[r²SCAN] trigonal Pt₂Al₃ in P3̄m1, No. 164, freestanding 2.99-nm-thick (101̄0)-oriented thin film, 25 atomic layers thick, Al-terminated top and bottom, current in the [0001] direction at 300 K (remark: not checked against measurements): ballistic conductance per unit width at E − EF = -0.2 eV = 11.7 G₀/nm, ballistic conductance per unit width at E − EF = -0.1 eV = 10.7 G₀/nm, ballistic conductance per unit width at E − EF = +0.1 eV = 9.50 G₀/nm, ballistic conductance per unit width at E − EF = +0.2 eV = 9.02 G₀/nm